Computed values

rhombohedral Li5HF4 [R-3m, No. 166] by HSE06 => formation energy -2.55 eV per atom
hexagonal ZrPo [P63/mmc, No. 194] by rev-vdW-DF2 => lowest optical phonon at the zone centre (negative if imaginary) 74.02 cm⁻¹
tetragonal Cd8Ge [I4/mmm, No. 139] by r2SCAN+rVV10+SOC => formation energy 0.08 eV per atom
monoclinic Mn2Fe3Co2Pt [C2/m, No. 12], +2.4% [001] uniaxial strain by PBEsol => volume 12.0 Å³ per atom
triclinic C8H8ClNO6 [P-1, No. 2], under 4 GPa by HSE06+D3 => calculated smallest direct gap 3.850 eV
Mn2W5 [C2/m] by MACE-MPA-0 (machine-learned potential) => lowest optical phonon at the zone centre (negative if imaginary) 96.38 cm⁻¹
monoclinic CdHfSiO5 [C2/c, No. 15] by PBEsol => electron effective mass 0.41 electron masses
trigonal Zn4STe3 [P3m1, No. 156] by HSE06 => calculated smallest direct gap 1.404 eV